DFT results

r2SCAN+rVV10 predicts that GaY3S (Cmcm) has an average Bader volume per Y atom of 19.8 Å^3, an average Bader volume per Ga atom of 38.0 Å^3 and an average Bader volume per S atom of 26.8 Å^3.
r2SCAN predicts that Al3Co (P6_3/mmc) has an average Bader volume per Co atom of 29.6 Å^3 and an average Bader volume per Al atom of 8.5 Å^3.
r2SCAN+rVV10 predicts that TlK4Cl5 (Immm) has an average Bader volume per K atom of 21.3 Å^3, an average Bader volume per Tl atom of 32.4 Å^3 and an average Bader volume per Cl atom of 37.9 Å^3.
r2SCAN predicts that skutterudite Ir2Sn3S3 has an average Bader volume per Sn atom of 20.0 Å^3, an average Bader volume per Ir atom of 20.8 Å^3 and an average Bader volume per S atom of 21.6 Å^3.
r2SCAN predicts that YZnAl2 (Cmcm) has an average Bader volume per Y atom of 16.5 Å^3, an average Bader volume per Zn atom of 22.1 Å^3 and an average Bader volume per Al atom of 19.0 Å^3.
r2SCAN+rVV10 gives CsEuS2 (R-3m) an average Bader volume per Cs atom of 36.5 Å^3, an average Bader volume per Eu atom of 18.2 Å^3 and an average Bader volume per S atom of 33.3 Å^3.
r2SCAN gives Sn3Nb12Ge (Pmmm) an average Bader volume per Nb atom of 17.2 Å^3, an average Bader volume per Sn atom of 22.2 Å^3 and an average Bader volume per Ge atom of 19.4 Å^3.
r2SCAN gives ZnCu2Zr3 (Fd-3m) an average Bader volume per Zr atom of 18.7 Å^3, an average Bader volume per Cu atom of 16.2 Å^3 and an average Bader volume per Zn atom of 15.1 Å^3.
r2SCAN gives AuK3O2 (P4_2/mnm) an average Bader volume per K atom of 21.1 Å^3, an average Bader volume per Au atom of 34.6 Å^3 and an average Bader volume per O atom of 17.9 Å^3.
r2SCAN gives Au4Ag3Ge (I4/mmm) an average Bader volume per Ag atom of 15.8 Å^3, an average Bader volume per Au atom of 19.2 Å^3 and an average Bader volume per Ge atom of 15.6 Å^3.
r2SCAN predicts that Ga3Pt4TiLa2 (P-4m2) has an average Bader volume per La atom of 21.3 Å^3, an average Bader volume per Ti atom of 11.3 Å^3, an average Bader volume per Pt atom of 24.9 Å^3 and an average Bader volume per Ga atom of 14.3 Å^3.
r2SCAN+rVV10 predicts that TaBa2S4 (I4/mmm) has an average Bader volume per Ba atom of 26.5 Å^3, an average Bader volume per Ta atom of 12.3 Å^3 and an average Bader volume per S atom of 28.6 Å^3.
r2SCAN predicts that MnVAs2 (Pnnm) has an average Bader volume per V atom of 10.9 Å^3, an average Bader volume per Mn atom of 11.4 Å^3 and an average Bader volume per As atom of 22.8 Å^3.
r2SCAN gives ScYCTe (P-3m1) an average Bader volume per Y atom of 14.9 Å^3, an average Bader volume per Sc atom of 10.9 Å^3, an average Bader volume per C atom of 21.3 Å^3 and an average Bader volume per Te atom of 34.3 Å^3.
r2SCAN+rVV10 predicts that PtPr3I3 (I4_132) has an average Bader volume per Pr atom of 22.9 Å^3, an average Bader volume per Pt atom of 37.8 Å^3 and an average Bader volume per I atom of 45.8 Å^3.
r2SCAN gives In2Cu2Sr (C2/m) an average Bader volume per Sr atom of 20.2 Å^3, an average Bader volume per Cu atom of 18.5 Å^3 and an average Bader volume per In atom of 27.9 Å^3.
r2SCAN predicts that Mn4Pt15Sn (P4/mmm) has an average Bader volume per Mn atom of 9.6 Å^3, an average Bader volume per Pt atom of 16.9 Å^3 and an average Bader volume per Sn atom of 13.3 Å^3.
r2SCAN predicts that LuZrSb (I4/mmm) has an average Bader volume per Lu atom of 17.5 Å^3, an average Bader volume per Zr atom of 19.9 Å^3 and an average Bader volume per Sb atom of 35.8 Å^3.
r2SCAN gives Au6Cu6Y (Immm) an average Bader volume per Y atom of 14.2 Å^3, an average Bader volume per Cu atom of 11.5 Å^3 and an average Bader volume per Au atom of 19.9 Å^3.
r2SCAN gives Sc6Sb2AsSe3 (C2/m) an average Bader volume per Sc atom of 11.7 Å^3, an average Bader volume per Sb atom of 36.0 Å^3, an average Bader volume per As atom of 31.0 Å^3 and an average Bader volume per Se atom of 30.7 Å^3.
r2SCAN predicts that In5La6Ge (Cmmm) has an average Bader volume per La atom of 25.7 Å^3, an average Bader volume per In atom of 34.3 Å^3 and an average Bader volume per Ge atom of 33.1 Å^3.
r2SCAN predicts that RhFe7 (Im-3m) has an average Bader volume per Fe atom of 11.6 Å^3 and an average Bader volume per Rh atom of 16.3 Å^3.
r2SCAN gives In6Ag2Ba (P4/mmm) an average Bader volume per Ba atom of 29.9 Å^3, an average Bader volume per Ag atom of 26.0 Å^3 and an average Bader volume per In atom of 26.2 Å^3.
r2SCAN+U predicts that CuMg2WO6 (P1) has an average Bader volume per Cu atom of 10.9 Å^3, an average Bader volume per Mg atom of 4.7 Å^3, an average Bader volume per W atom of 8.7 Å^3 and an average Bader volume per O atom of 13.4 Å^3.